PbSi2C3 (space group Imm2), +2.4% uniaxial strain along [010] by PET-MAD-S 1.6+D3(BJ) (machine-learned potential) -> atomic volume 12.6 Å^3/atom